Calculated properties

[SCAN] (010)-oriented Ga2AlPAs2 surface (Cm), t_film = 4.0 Å: IP = 5.70 eV
[r2SCAN+D4] 3C-SiC (F-43m), (110) surface, 12.3 Å film, hydrogen-capped: IP = 5.29 eV
[AM05] AlGaAs2 (Cm), (010) surface, 7.9 Å film: IP = 5.23 eV
[DFT-HSE06] (11-20)-oriented ordered Sn0.5Ge0.5Se0.5Te0.5 surface (R3m), t_film = 4.2 Å: IP = 5.25 eV
[DFT-PBEsol] layered hexagonal AlN (P63/mmc), (11-20) surface, 6.6 Å film: IP = 4.97 eV; vs measured: AlN (P63mc): ionisation energy 9.5 eV (air-exposed epitaxial film, unchanged after sputter and anneal, synchrotron ARUPS)
[HSE06@PBE] Ba2AgSb (Fm-3m), (110) surface, 11.8 Å film: IP = 3.08 eV
[DFT-PBEsol] (11-20)-oriented ZnSiN2 surface (P3m1), t_film = 9.1 Å: IP = 5.18 eV
[SCAN] (11-20)-oriented CuPt-ordered In0.5Ga0.5As surface (R3m), t_film = 6.2 Å: IP = 5.12 eV
[r2SCAN+D3(BJ)] (10-10)-oriented Ca2NH surface (P-3m1), t_film = 15.0 Å: IP = 1.98 eV
[PBE0@PBE] Hf2ZrS6 (C2/m), 2D form, 1 layer thick: IP = 7.23 eV
[DFT-PBE] (010)-oriented ScAlGaN3 surface (C2/c), t_film = 9.3 Å: IP = 4.16 eV
[PBE+D3(BJ)] 4H-SnS2 (P63mc), sheet, 4 layers (remark: doubtful): IP = 6.60 eV; vs measured: SnS2 (P-3m1): ionisation energy 6.44 eV (single crystal, 300 K, slight surface contamination, possible band bending, XPS)